Computed values

* 1T-zirconium ditelluride: r2SCAN+rVV10 closest Zr–Te contact distance 2.90 Å
* chalcopyrite ZnSnP2 (I-42d): r²SCAN closest Zn–P contact distance 2.38 Å, closest Sn–P contact distance 2.52 Å
* monoclinic C₁₀H₈Br₄CdN₂ (P2₁/c): r2SCAN+rVV10 closest H–C contact distance 1.08 Å, closest N–C contact distance 1.34 Å, minimum C–C interatomic distance 1.39 Å, closest C–Br contact distance 1.89 Å, closest N–Cd contact distance 2.39 Å, closest H–Br contact distance 2.69 Å
* cubic Sr₂CoTaO₆ (Fm3̄m): r²SCAN closest Co–O contact distance 1.91 Å, closest Ta–O contact distance 1.97 Å, closest Sr–O contact distance 2.75 Å
* orthorhombic Ga₂GeO₄ (Ama2): r²SCAN closest Ga–O contact distance 1.78 Å, closest Ge–O contact distance 1.91 Å
* triclinic FeH₁₀C₈O₁₂ (P1̄): r2SCAN+U+rVV10 closest H–O contact distance 0.98 Å, closest C–O contact distance 1.23 Å, closest Fe–O contact distance 2.06 Å
* monoclinic Na₃NdSc₂Te₆ (C2/m): r2SCAN+rVV10 closest Sc–Te contact distance 2.95 Å, closest Na–Te contact distance 3.10 Å, closest Nd–Te contact distance 3.14 Å
* β-molybdenum trioxide: r²SCAN closest Mo–O contact distance 1.73 Å
* monoclinic MgPtAu₂O₄ (P2/m): r²SCAN closest Pt–O contact distance 2.03 Å, closest Au–O contact distance 2.05 Å, closest Mg–O contact distance 2.07 Å
* CuMn3(PO4)4 (Pm): r²SCAN closest P–O contact distance 1.50 Å, closest Mn–O contact distance 1.85 Å, closest Cu–O contact distance 1.87 Å
* monoclinic IrTeSe₄ (C2/m): r2SCAN+rVV10 closest Ir–Se contact distance 2.50 Å, closest Te–Se contact distance 2.76 Å
* monoclinic NpS₂I₂ (C2/m): r2SCAN+rVV10 minimum S–S interatomic distance 2.05 Å, closest Np–S contact distance 2.75 Å, closest Np–I contact distance 3.10 Å
* monoclinic Ba₄RhAu (C2/c): r2SCAN+rVV10 closest Ba–Rh contact distance 2.85 Å, closest Ba–Au contact distance 3.21 Å
* cubic LiV₂O₄ (Fd3̄m): r²SCAN closest Li–O contact distance 1.93 Å, closest V–O contact distance 1.97 Å
* orthorhombic ordered Hf₁.₅Zr₀.₅Ga (Fmm2): r²SCAN minimum Ga–Ga interatomic distance 2.66 Å, closest Hf–Ga contact distance 2.85 Å, closest Zr–Ga contact distance 2.86 Å
* weberite-type La₃TaO₇ (Cmcm): r²SCAN closest Ta–O contact distance 1.99 Å, closest La–O contact distance 2.34 Å
* Sc2SbS (Pnma): r²SCAN closest Sc–S contact distance 2.53 Å, closest Sc–Sb contact distance 2.95 Å
* C10Cl8 (P21/c): r2SCAN+rVV10 minimum C–C interatomic distance 1.38 Å, closest C–Cl contact distance 1.71 Å
* calcium metaborate(II): r²SCAN closest B–O contact distance 1.36 Å, closest Ca–O contact distance 2.30 Å
* rhombohedral zinc indium sulfide (ZnIn₂S₄) (R3m): r2SCAN+rVV10 closest Zn–S contact distance 2.29 Å, closest In–S contact distance 2.44 Å
* orthorhombic strontium pyrotantalate (Sr₂Ta₂O₇) (Cmcm): r²SCAN closest Ta–O contact distance 1.86 Å, closest Sr–O contact distance 2.49 Å
* La2ZnRhO6 (P21/c): r²SCAN closest Rh–O contact distance 1.98 Å, closest Zn–O contact distance 2.06 Å, closest La–O contact distance 2.41 Å
* orthorhombic VOTe (Pmmn): r2SCAN+rVV10 closest V–O contact distance 1.96 Å, closest V–Te contact distance 3.01 Å
* monoclinic copper germanium selenide (Cu₂GeSe₃) (Cc): r²SCAN closest Ge–Se contact distance 2.37 Å, closest Cu–Se contact distance 2.39 Å
* trigonal Sc₃N₂ (P3̄m1): r²SCAN closest Sc–N contact distance 2.18 Å
* rhombohedral Ag₂MnCl₆ (R3̄): r2SCAN+U+rVV10 closest Mn–Cl contact distance 2.30 Å, closest Ag–Cl contact distance 2.54 Å
* hexagonal dimanganese phosphide: r²SCAN closest Mn–P contact distance 2.32 Å
* monoclinic Co₂V₂O₅(SeO₃)₂ (P2₁/m): r2SCAN+U closest V–O contact distance 1.63 Å, closest Se–O contact distance 1.67 Å, closest Co–O contact distance 2.07 Å
* monoclinic FeSbTe (P2₁/c): r²SCAN closest Fe–Sb contact distance 2.55 Å, closest Fe–Te contact distance 2.57 Å
* orthorhombic Li₂IBr·2H₂O (Pmm2): r2SCAN+rVV10 closest O–H contact distance 0.98 Å, closest Li–O contact distance 2.02 Å, closest H–I contact distance 2.50 Å, closest H–Br contact distance 2.52 Å
* orthorhombic Nb₂B₃ (Cmcm): r²SCAN minimum B–B interatomic distance 1.80 Å, closest Nb–B contact distance 2.37 Å
* Mn3Fe4V6O24 (P-1): r2SCAN+U closest V–O contact distance 1.64 Å, closest Fe–O contact distance 1.89 Å, closest Mn–O contact distance 2.06 Å